Simulation summary

Within HSE06, Al3In2P4Sb(010) (space group Cm) (4.1 Å slab) is found to have a mean distance to the nearest neighbour of 2.368 Å, a distance between the film's outermost nuclei of 3.777 Å and a shortest distance between two atoms of 2.284 Å.
Within r2SCAN, IrMgO4(001) (space group P2_1/c) (7.5 Å slab) is found to have a mean distance to the nearest neighbour of 1.902 Å, a distance between the film's outermost nuclei of 6.683 Å and a shortest distance between two atoms of 1.798 Å.